## Cd₂SnSiO₆ (R3)
MACE-MPA-0+D3(BJ) (machine-learned potential) results
volume: 11.9 Å³/atom